Simulation summary

| Crystal | Space group | Theory | Result |
|---|---|---|---|
| Au2BeSn | P4/mmm | DFT (r2SCAN) | V/N 18 Å3/atom |
| rhombohedral LaBiMgO3(TeO3) | No. 146 | DFT (r2SCAN) | magnetic moment 0.0 Bohr magnetons per atom |
| rhombohedral Pd3TlPbS2 | No. 166 | DFT (r2SCAN) | formation enthalpy -0.4 eV per atom |
| tetragonal CoBe12 | No. 139 | DFT-PBE | V/N 8 Å3/atom |